DFT results

KNbO3 (Pm-3m), +3% uniaxial strain along [001] by DD-PBE0 → calculated smallest direct gap 3.306 eV, median energy of the optical transitions 6.291 eV
AlAsO4 (C2221) by SevenNet-l3i5+D3(BJ) (machine-learned potential) (remark: without LO-TO splitting) → highest zone-center phonon 952 cm-1
scheelite-type LuVO4 (I41/a), +1.6% (001) biaxial strain by PET-OMAD-S+D3(BJ) (machine-learned potential) → energy relative to the unstrained cell 3.669 meV/atom, mean in-plane stress, positive in tension 2.961 GPa
C12H10Cl2CdN2O4 (P-1) by SevenNet-0+D3(BJ) (machine-learned potential) → lowest optical phonon at the zone centre (negative if imaginary) 16.03 cm⁻¹
BaSe (Pm-3m) by MS-B86bl → hole mass (harmonic mean over directions) 0.403 m_e
Ta4Ir5As5 (I-4) by GGA-PBEsol → electron effective mass 0.31 m_e
Ag2TlNbO4 (I-42m) by GW (G0W0@PBEsol) → calculated smallest direct gap 3.317 eV
MnCu5As (P4/mmm), at 10 gigapascals by SCAN+rVV10 → magnetic moment 0.63 μB/atom